Calculated properties

Crystal	Symmetry	Case	Theory	Result
Cu1 Rh1	P4/nmm, No. 129	-	TM	density of electronic states g(E) within roughly 0.2 eV on either side of the Fermi level 0.996 states/eV per atom; Fermi velocity averaged over the Fermi surface 2.908 10⁵ m/s
C3 Mo1 V1 W1	P-6, No. 174	-	BLYP	density of electronic states g(E) within roughly 0.2 eV on either side of the Fermi level 0.483 states/eV per atom
BaNiSn3	I4mm	-	HISS+SOC	density of electronic states g(E) within roughly 0.2 eV on either side of the Fermi level 0.292 states/eV per atom
Si1 Ti3 Zn2	P4/mmm, No. 123	-	DFT-r2SCAN	density of electronic states g(E) within roughly 0.2 eV on either side of the Fermi level 0.819 states/eV per atom
Pd1 Si2 Zr1	R-3m, No. 166	-	DFT (LDA)	density of electronic states g(E) within roughly 0.2 eV on either side of the Fermi level 0.257 states/eV per atom; Fermi velocity averaged over the Fermi surface 5.112 10⁵ m/s
Ru1 Zn1 Zr2	P4/mmm, No. 123	in the Ti2RuZn lattice	AM05	density of electronic states g(E) within roughly 0.2 eV on either side of the Fermi level 0.438 states/eV per atom; Fermi velocity averaged over the Fermi surface 4.117 10⁵ m/s
Mo1 Nb1 P3 Ta1	R3, No. 146	-	DFT-PBEsol	density of electronic states g(E) within roughly 0.2 eV on either side of the Fermi level 0.430 states/eV per atom; shear modulus (VRH average) 132.7 GPa; VRH-averaged elastic modulus E 330.4 GPa; C11 316.2 GPa; C12 118.2 GPa; C13 170.8 GPa
Y2GeS	R-3m	-	r²SCAN+SOC	density of electronic states g(E) within roughly 0.2 eV on either side of the Fermi level 0.197 states/eV per atom; Fermi velocity averaged over the Fermi surface 4.959 10⁵ m/s
Au3 B1 La1	Pm-3m, No. 221	-	BLYP	density of electronic states g(E) within roughly 0.2 eV on either side of the Fermi level 0.460 states/eV per atom
Cu1 Ru1 V1 Zn1	F-43m, No. 216	-	HSEsol	density of electronic states g(E) within roughly 0.2 eV on either side of the Fermi level 0.345 states/eV per atom; electron spin polarization in an energy window around EF 18.13 %; largest local magnetic moment (spin contribution) 1.708 μB
Ba2 Co1 Fe1 Mn2 P4	C222, No. 21	external pressure of 3 GPa	r²SCAN+SOC	density of electronic states g(E) within roughly 0.2 eV on either side of the Fermi level 0.654 states/eV per atom
Pd4 Ti1	I4/m, No. 87	-	DFT-HSE06	density of electronic states g(E) within roughly 0.2 eV on either side of the Fermi level 0.727 states/eV per atom
Ag1 Ba1 Sn1	P4/nmm, No. 129	-	r²SCAN+SOC	density of electronic states g(E) within roughly 0.2 eV on either side of the Fermi level 0.647 states/eV per atom
Ag1 Ni2 Zn1	P4/mmm, No. 123	-	DFT-PBEsol	density of electronic states g(E) within roughly 0.2 eV on either side of the Fermi level 0.445 states/eV per atom; Fermi velocity averaged over the Fermi surface 4.756 10⁵ m/s; shear modulus (VRH average) 44.81 GPa; VRH-averaged elastic modulus E 123.4 GPa; C11 212.2 GPa; C12 123.8 GPa
S4 Te2 Zr3	P3m1, No. 156	-	r²SCAN+rVV10	density of electronic states g(E) within roughly 0.2 eV on either side of the Fermi level 0.207 states/eV per atom
NiB	Cmcm	-4.5% uniaxial strain along [010], other dimensions held	HISS	density of electronic states g(E) within roughly 0.2 eV on either side of the Fermi level 0.166 states/eV per atom; Fermi velocity averaged over the Fermi surface 7.338 10⁵ m/s; ΔE vs. the undeformed cell 29.57 meV/atom; uniaxial stress (tension positive) -28.98 GPa